Calculated properties

Task: estimate the HSE06+D3(BJ) result for TiPtS2Se2 (P-3m1) (at the lattice parameters of HfPtS2Se2).
Answer: calculated smallest direct gap 0.230 eV

Q: What does HSE06 give for BaYTe2F (P4/mmm)?
A: The calculated smallest direct gap is 1.524 eV and the hole mass (harmonic mean over directions) is 0.394 m_e.

Task: estimate the HISS result for HfZr2S2Se2Te2 (Cm) (+2.4% biaxial strain in the (001) plane) (remark: doubtful).
Answer: calculated smallest direct gap 0.422 eV

Task: estimate the DSH result for LaFBr2 (P63/mmc).
Answer: calculated smallest direct gap 6.452 eV

Task: estimate the B1WC result for CaAgAsO4 (I-4).
Answer: calculated smallest direct gap 3.572 eV

Q: What does mBJ give for SrCdWMoO8 (I-4)?
A: The calculated smallest direct gap is 4.172 eV.

Task: estimate the HSE06 result for Bi2WO6 (Aea2) (uniaxial strain ∥ [010]: -0.75%).
Answer: calculated smallest direct gap 3.289 eV

Task: estimate the RS-DDH result for KHg2AlS4 (I222) (under an applied pressure of 1 GPa).
Answer: calculated smallest direct gap 3.162 eV